diamond cubic elemental silicon (Fd-3m), aluminum–cobalt complex (Al(Si)–Co(i)), charge 0, spin 1, about C3v symmetry, nucleus: Si with 3 Si at 2.35 Å, 1 Al at 2.47 Å and 1 Co at 2.70 Å, 2.7 Å from the atom with the most spin, mean of 3 alike
functional: DD-PBE0 on HSE06 geometries
remark: the isotropic part lacks core polarization
isotropic ²⁹Si hyperfine parameter A_iso: -18.7 MHz
²⁹Si anisotropic hyperfine parameter b (with A∥ = a + 2b): -1.84 MHz